Calculated properties

Calculations on Si3Ge (112) (P-4m2) [diamond structure (110)] on top of KHgF3 (110) (Pm-3m) with r2SCAN+rVV10 with HSE06 band edges yield a VBO (Si3Ge relative to KHgF3) of 1.78 eV and a CBO (Si3Ge relative to KHgF3) of 0.440 eV.
Calculations on WSe2 (0001) (P6_3/mmc) on top of Ca2SnO4 (010) (Pbam) with r2SCAN+rVV10 with HSE06 band edges yield a VBO (WSe2 relative to Ca2SnO4) of 1.43 eV and a CBO (WSe2 relative to Ca2SnO4) of -1.62 eV.
With r2SCAN+rVV10 with HSE06 band edges, we obtain for LaYO3 (001) (Pnma) on top of Sr3P4 (100) (Fdd2), lattice match 2 a VBO (LaYO3 relative to Sr3P4) of -3.15 eV and a CBO (LaYO3 relative to Sr3P4) of 1.71 eV.
Calculations on RbHoO2 (0001) (R-3m) on top of SnO2 (101) (P4_2/mnm) with r2SCAN+rVV10 with HSE06 band edges (remark: 4f levels left out) yield a VBO (RbHoO2 relative to SnO2) of 2.36 eV and a CBO (RbHoO2 relative to SnO2) of 4.57 eV.